| compound | system | theory | remark | result |
|---|---|---|---|---|
| Si-doped cubic SrTiO3 (Pm-3m) with 3.7% of the Ti sites substituted (6.2×10²⁰ cm⁻³) | neutral dopants in a periodic supercell, undoped r2SCAN lattice parameters, without SOC | TASK on r2SCAN geometries | not checked against measurements | dopant scattering strength for electrons 0.04 eV from the band edge at scattering vector 0.54 Å⁻¹, as rms matrix element times cell volume 33 eV Å³ |
| Zn2SnO4 (P4122) with substitutional Hf_Zn on 3.12% of Zn sites, 7.7×10²⁰ /cm³ | periodic supercell, dopant charge state q = 0, site next to 6 O, undoped r2SCAN cell parameters, SOC not included | LAK on r2SCAN geometries | not checked against measurements | dopant scattering strength for electrons 1.11 eV from the band edge at scattering vector 0.63 Å⁻¹, as rms matrix element times cell volume 60 eV Å³ |
| GaN (P63mc) with As on 2.78% of the N sites (1.2×10²¹ cm⁻³) | periodic array of neutral dopants, at the undoped r2SCAN lattice, no spin-orbit coupling | r²SCAN | not checked against measurements | dopant scattering strength for electrons 1.21 eV from the band edge at scattering vector 0.61 Å⁻¹, as rms matrix element times cell volume 29 eV Å³ |
| CdTe (F-43m) with Br replacing 6.25% of the Te atoms (9.0×10²⁰ cm⁻³) | neutral dopant repeated periodically, cell clamped at the dopant-free r2SCAN+rVV10 lattice, SO coupling ignored | LAK on r2SCAN geometries | not checked against measurements | dopant scattering strength for electrons 1.06 eV from the band edge at scattering vector 0.96 Å⁻¹, as rms matrix element times cell volume 84 eV Å³ |
| oxygen-doped cubic BN (space group F-43m), 1.56% N-site substitution, 1.3×10²¹ cm⁻³ | neutral dopants in a periodic supercell, undoped r2SCAN lattice parameters, without SOC | LAK on r2SCAN geometries | not checked against measurements | dopant scattering strength for electrons 0.00 eV from the band edge at scattering vector 1.74 Å⁻¹, as rms matrix element times cell volume 120 eV Å³ |
| Tl-doped InGaZnO4 (R3m, 6.25% of Ga sites, 7.7×10²⁰ cm⁻³) | Ga and Zn on separate crystal planes, periodically arranged neutral dopants, cell fixed to the undoped r2SCAN one, spin-orbit interaction omitted | r²SCAN | not checked against measurements | dopant scattering strength for electrons 1.09 eV from the band edge at scattering vector 0.60 Å⁻¹, as rms matrix element times cell volume 190 eV Å³ |
| InAs (F-43m) with Al replacing 3.12% of the In atoms (5.6×10²⁰ cm⁻³) | neutral dopant repeated periodically, cell clamped at the dopant-free r2SCAN+rVV10 lattice, SO coupling ignored | r²SCAN | not checked against measurements | dopant scattering strength for electrons 1.27 eV from the band edge at scattering vector 0.90 Å⁻¹, as rms matrix element times cell volume 38 eV Å³ |
| ZnO (P63mc) with Bi on 2.78% of the Zn sites (1.2×10²¹ cm⁻³) | periodic array of neutral dopants, at the undoped r2SCAN lattice, no spin-orbit coupling | TASK on r2SCAN geometries | not checked against measurements | dopant scattering strength for electrons 1.05 eV from the band edge at scattering vector 0.60 Å⁻¹, as rms matrix element times cell volume 150 eV Å³ |
| ZnO (P63mc) with Hf on 6.25% of the Zn sites (2.6×10²¹ cm⁻³) | periodic array of neutral dopants, at the undoped r2SCAN lattice, site symmetry 3m, no spin-orbit coupling | r²SCAN | not checked against measurements; another form is close in energy, and other methods may prefer it | dopant scattering strength for electrons 1.05 eV from the band edge at scattering vector 0.60 Å⁻¹, as rms matrix element times cell volume 39 eV Å³ |
| iodine-doped R3m InGaZnO4 with a dopant concentration of 1.4×10²¹ cm⁻³ (2.78% of the oxygen sites) | Ga/Zn layer-ordered crystal, charge-neutral dopants repeated periodically, Ga_1Zn_3-coordinated site, cell at the pristine-host r2SCAN lattice, spin-orbit omitted | HSE06 on r2SCAN geometries | not checked against measurements | dopant scattering strength for electrons 1.51 eV from the band edge at scattering vector 0.73 Å⁻¹, as rms matrix element times cell volume 42 eV Å³ |
| InAs (F-43m) with Ga replacing 3.12% of the In atoms (5.6×10²⁰ cm⁻³) | neutral dopant repeated periodically, cell clamped at the dopant-free r2SCAN+rVV10 lattice, SO coupling ignored | HSE06 on r2SCAN geometries | not checked against measurements | dopant scattering strength for electrons 1.27 eV from the band edge at scattering vector 0.90 Å⁻¹, as rms matrix element times cell volume 65 eV Å³ |
| wurtzite CdSe (P63mc) with Br on 6.25% of the Se sites (1.1×10²¹ cm⁻³) | periodic array of neutral dopants, at the undoped r2SCAN+rVV10 lattice, no spin-orbit coupling | r²SCAN | not checked against measurements | dopant scattering strength for electrons 0.98 eV from the band edge at scattering vector 0.45 Å⁻¹, as rms matrix element times cell volume 33 eV Å³ |